DFT results

KYVO4 (space group Pbcm)
functional: PBE+U
largest atomic spin magnetic moment: 1.000 Bohr magnetons

LiCaCrF6 (space group No. 163), [1-100]–[0001] shear strain: +4.5%
functional: PBEsol+U
largest atomic spin magnetic moment: 2.769 Bohr magnetons

Ba2La2Ni4O11 (space group No. 65)
functional: PBE+U
largest atomic spin magnetic moment: 1.490 Bohr magnetons

Li2CoMn3O8 (space group No. 160), biaxially strained by -1% in the (0001) plane
functional: BLYP+U
largest atomic spin magnetic moment: 2.949 Bohr magnetons

AgFeO2 (space group Cmcm), +3% uniaxial strain along [100], other dimensions held
functional: r2SCAN+rVV10
largest atomic spin magnetic moment: 3.922 Bohr magnetons

Na2CaNiF7 (space group Ima2)
functional: PBE+U
largest atomic spin magnetic moment: 2.340 Bohr magnetons

VMnNiGa (space group No. 215)
functional: DFT (PBE)
largest atomic spin magnetic moment: 0.000 Bohr magnetons

MnNBr (space group P-6m2)
functional: r2SCANh
remark: not the ground state
largest atomic spin magnetic moment: 4.504 Bohr magnetons